Calculated properties

r2SCAN+U predicts that potassium manganese trichloride [Pnma] has a density of 2.67 g/cm³ and an energy above competing phases of 5 meV/atom. When KMnCl3 (tetragonal perovskite) is measured, the density is 2.67 g/cm³ (flotation in toluene).

HSE predicts that MgCrN2 [R-3m] has a theoretical band gap of 0.00 eV.